amorphous HfO2 with 6.7 OH per 100 Å² of surface, reaction O-H* + Hf(NEtMe)4 → O-Hf(NEtMe)3* + HNEtMe (Hf(NEtMe)4 = tetrakis(ethylmethylamido)hafnium), 1.19 nm² supercell by rev-vdW-DF2//r2SCAN+rVV10 (remark: not checked against measurements; crowded by its periodic images; one patch of a glass that a learned potential made) => ΔE, separated reactants → separated products -1.95 eV